DFT results

MgZrPd₂, (110) surface slab, ~9 Å thick
functional: DFT-r2SCAN
remark: doubtful
electronic DOS in a window of about ±0.2 eV centered on the Fermi energy: 0.672 states/eV per atom

Pd₈GaTe₂(010) surface (space group P1̄, triclinic), t_film = 12.0 Å
functional: EV93
electronic DOS in a window of about ±0.2 eV centered on the Fermi energy: 0.524 states/eV per atom

Ag₂In(010) surface (space group Pnma, orthorhombic), t_film = 8.4 Å
functional: optPBE-vdW
remark: doubtful
electronic DOS in a window of about ±0.2 eV centered on the Fermi energy: 0.302 states/eV per atom

Hf₂Ni₄ZnAl(112̄0) surface (space group P3̄m1, trigonal), t_film = 10.1 Å
functional: DFT-r2SCAN
electronic DOS in a window of about ±0.2 eV centered on the Fermi energy: 0.632 states/eV per atom